In₂Pd₂Ni₂ZrHf (P-4m2, no. 115) | r2SCAN | nearest neighbours (Hf–Ni): 2.77 Å | nearest neighbours (Hf–Pd): 2.77 Å | nearest neighbours (Ni–In): 2.77 Å | nearest neighbours (Pd–In): 2.77 Å | nearest neighbours (Zr–Ni): 2.80 Å
Mg₆Sb₅ (R-3c, no. 167) | r2SCAN+rVV10 | nearest neighbours (Sb–Sb): 2.83 Å | nearest neighbours (Mg–Sb): 2.84 Å
PuPdBaSe₃ (Cmcm, no. 63) | r2SCAN+rVV10 | nearest neighbours (Pd–Se): 2.55 Å | nearest neighbours (Pu–Se): 2.82 Å | nearest neighbours (Ba–Se): 3.23 Å
C₁₁H₁₃N₅O₆ (P-1, no. 2) | r2SCAN+rVV10 | nearest neighbours (H–N): 1.03 Å | nearest neighbours (C–H): 1.08 Å | nearest neighbours (O–N): 1.24 Å | nearest neighbours (C–N): 1.34 Å | nearest neighbours (C–C): 1.37 Å
Y4Au5In (P4/mmm) | r2SCAN | nearest neighbours (Y–Au): 3.01 Å | nearest neighbours (Au–In): 3.07 Å
BiCuTeO6 (P2/c) | r2SCAN+U | nearest neighbours (Cu–O): 1.87 Å | nearest neighbours (Te–O): 1.88 Å | nearest neighbours (Bi–O): 2.05 Å
MgRh2Al2 (P4/mbm) | r2SCAN | nearest neighbours (Rh–Al): 2.53 Å | nearest neighbours (Mg–Rh): 2.71 Å
PtPd₃Te (C2/m, no. 12) | r2SCAN | nearest neighbours (Pd–Te): 2.61 Å | nearest neighbours (Pt–Te): 2.61 Å